DFT results

MgTi₂Rh₃ [P4/mmm]
functional: DFT-r2SCAN
resistivity times mean free path along worst axis: 49.3 ×10⁻¹⁶ Ω m²

CaRhIn [P6̄2m]
functional: DFT-r2SCAN
resistivity times mean free path along worst axis: 19.3 ×10⁻¹⁶ Ω m²

Pd₃Sb₂Se₂ [C2/m]
functional: DFT-r2SCAN
resistivity times mean free path along worst axis: 32.6 ×10⁻¹⁶ Ω m²

Ba₂In₁₇ [R3̄m]
functional: DFT-r2SCAN
resistivity times mean free path along worst axis: 19.9 ×10⁻¹⁶ Ω m²